When a platinum atom occupying a cobalt lattice site in AlCo$_{2}$Si$_{2}$ [No. 164] (sublattice concentration 1/12) is calculated with DFT-HSE06, the density of states within about 0.4 eV of the Fermi level is 0.204 states/eV per atom.
When a (001)-oriented surface of IrScTi [No. 62] (7.7 Å thin film) is calculated with DFT-r2SCAN, the mean distance to the nearest neighbour is 2.520 Å, the distance between the film's outermost nuclei is 6.529 Å and the shortest distance between two atoms is 2.473 Å.